Calculated properties

Formula, Space group, System, Method, Intrinsic (undoped) thermoelectric power at room temperature [uV/K]
AlLi2Tb, "Fm-3m, no. 225", temperature: 300, a constant relaxation time in PBEsol with spin-orbit coupling, -10
Sb4SeTe2, "R-3m, no. 166", temperature: 300, a constant relaxation time in r2SCAN with spin-orbit coupling, 108
ClSb2Se, "R-3m, no. 166", temperature: 300, a constant relaxation time in r2SCAN with spin-orbit coupling, -61
AuClSe2, "Cmcm, no. 63", temperature: 300, a constant relaxation time in r2SCAN with spin-orbit coupling, 2